DFT results

Calculations on the bound vacancy–hydrogen pair in cobalt (Co) (P63/mmc) (FM, H coordinated by 5 Co, including the vacancy formation energy, relative to H2 gas) with r²SCAN on rescaled RPBE geometries (remark: not checked against measurements; this functional tends to overestimate metals' moments) yield a dissolution energy neglecting zero-point vibrations of 1.76 eV and a ZPE-corrected solution energy (ZPE from RPBE) of 1.77 eV.